Simulation summary

crystal  symmetry  theory  result
RhSn4S8  R-3m  r2SCAN meta-GGA  nearest neighbours (Rh–S) 2.44 Å; nearest neighbours (Sn–S) 2.58 Å
K2CoTiS4  Fddd  r2SCAN+rVV10  nearest neighbours (Ti–S) 2.26 Å; nearest neighbours (Co–S) 2.27 Å; nearest neighbours (K–S) 3.39 Å
C10H14N2O6S2  P21/c  r2SCAN+rVV10  nearest neighbours (H–N) 1.03 Å; nearest neighbours (C–H) 1.08 Å; nearest neighbours (C–C) 1.37 Å; nearest neighbours (O–S) 1.46 Å
BaSn₄Sb₂  R3̄m  r2SCAN+rVV10  nearest neighbours (Sn–Sb) 2.94 Å; nearest neighbours (Ba–Sb) 3.54 Å
Sr₂CuF₇  C2/c  r2SCAN meta-GGA  nearest neighbours (Cu–F) 1.76 Å; nearest neighbours (Sr–F) 2.37 Å
SrIrF6  P-1  r2SCAN meta-GGA  nearest neighbours (Ir–F) 1.92 Å; nearest neighbours (Sr–F) 2.64 Å
LaCu₃Zn₂  P6/mmm  r2SCAN meta-GGA  nearest neighbours (Cu–Zn) 2.53 Å; nearest neighbours (La–Zn) 3.08 Å
CaLa₂TiO₆  P2₁/c  r2SCAN meta-GGA  nearest neighbours (Ti–O) 1.96 Å; nearest neighbours (Ca–O) 2.29 Å; nearest neighbours (La–O) 2.38 Å